Simulation summary

Compound; Space group; System; Theory; Remark; Result
Co1 Cr1 La2 O6; R-3, rhombohedral; -; r²SCAN; doubtful: the moment doesn't fit the electron count, so bands are partly filled on this k-mesh; maximum site-projected spin moment 2.991 Bohr magnetons
B2 Co1 Cr2 (101); P4/mbm, tetragonal; thickness t = 5.2 Å; HISS; -; maximum site-projected spin moment 3.508 Bohr magnetons
F6 K1 Rh1; -; film, in (11-20) orientation,, film thickness ~8 Å; HSE06; -; maximum site-projected spin moment 1.196 Bohr magnetons
Al1 Co1 F6 (10-10); R-3, rhombohedral; thickness t = 7.2 Å; r²SCAN+rVV10; -; maximum site-projected spin moment 3.214 Bohr magnetons
Se3 V2 (100); P-1, triclinic; thickness t = 12.3 Å; HSE06; not the ground state; maximum site-projected spin moment 2.087 Bohr magnetons
Ag1 F8 Ga1 Ni2; Cmmm, orthorhombic; -; LDA; -; maximum site-projected spin moment 0.000 Bohr magnetons
Cs1 S3 V1; -; film, in (100) orientation,, ~10 Å thick, indexed on the ordered crystal's axes; r²SCAN; -; maximum site-projected spin moment 1.229 Bohr magnetons
Li1 Se2 Tb1; R-3m, rhombohedral; -; HISS; -; maximum site-projected spin moment 6.001 Bohr magnetons
BaFeTeO6; P312; (11-20) surface, 7.6 Å film; PBEsol; -; maximum site-projected spin moment 3.786 Bohr magnetons
Ag1 As1 Ni2 O6; R3, rhombohedral; neutral As self-interstitial, 40-atom simulation cell; HSE06; -; maximum site-projected spin moment 1.736 Bohr magnetons
VSnSe4; C2/m; -; HSE06+D3(BJ); -; maximum site-projected spin moment 1.469 Bohr magnetons
Ag1 Co2 Cu1 (100); I4/mmm, tetragonal; thickness t = 3.6 Å; HSE06; doubtful: the cells may be in different spin or electronic states, so their differences needn't come from the stated change; maximum site-projected spin moment 2.198 Bohr magnetons
Mo3 Ni2 O8; P6₃mc, hexagonal; substitutional Sb on the Ni site (6-fold site), 1 out of 4; TASK; doubtful: the cells may differ in a second way, such as a distortion that only some of them made, so their differences needn't come from the stated change; maximum site-projected spin moment 1.662 Bohr magnetons
In1 Ni1 O3 (11-20); R3c, rhombohedral; thickness t = 10.4 Å; HISS; -; maximum site-projected spin moment 1.116 Bohr magnetons
Br6 Cr1 Cs2 Li1 (10-10); P-3m1, trigonal; thickness t = 6.4 Å; HSE06; -; maximum site-projected spin moment 2.965 Bohr magnetons
Co3 Cu2 Ni1 (11-20); P-6m2, hexagonal; thickness t = 4.9 Å; HISS; -; maximum site-projected spin moment 1.994 Bohr magnetons
Br1 Cr1 Se1; Pmmn, orthorhombic; -; rVV10+SOC; -; "maximum site-projected spin moment 2.963 Bohr magnetons; maximum on-site orbital magnetic moment (absolute value) 0.004 Bohr magnetons"
theta-MnN; I4/mmm, tetragonal; substitutional Ni on the Mn site, 1 out of 16; HSEsol; -; maximum site-projected spin moment 3.692 Bohr magnetons
Br2 H1 K1; I4/mcm, tetragonal; substitutional Se on the Br site, 1 out of 16; PBEsol; doubtful: two programs disagree under PBEsol; maximum site-projected spin moment 0.133 Bohr magnetons
Nd1 O2; C2/m, monoclinic; -; PBEsol; -; maximum site-projected spin moment 2.872 Bohr magnetons
orthorhombic perovskite KNbO₃; -; substitutional C on the O site (6-fold site), 1 out of 18; BLYP; doubtful: differences from other cells or methods may come from unequal k-meshes, smearings or other settings; maximum site-projected spin moment 1.382 Bohr magnetons
GdVO4; I41/amd; (100) surface, 3.6 Å film; PBEsol; -; maximum site-projected spin moment 6.845 Bohr magnetons
AgCoF4; Cmmm; -; PBEsol; not the ground state; maximum site-projected spin moment 2.890 Bohr magnetons
F12 K2 Mn1 Re1; R-3m, rhombohedral; -; PBEsol; -; "maximum site-projected spin moment 2.578 Bohr magnetons; mixing energy relative to KReF₆ and KMnF₆ in the R-3m structure -65.34 meV atom⁻¹"